Calculations on BaSr2Mn2O8 [R3m] with LDA+U (remark: doubtful: it includes the strain energy of another functional's geometry) yield a mixing energy relative to Ba₃Mn₂O₈ and Sr₃Mn₂O₈ in the R3̄m structure of 20.23 meV/atom.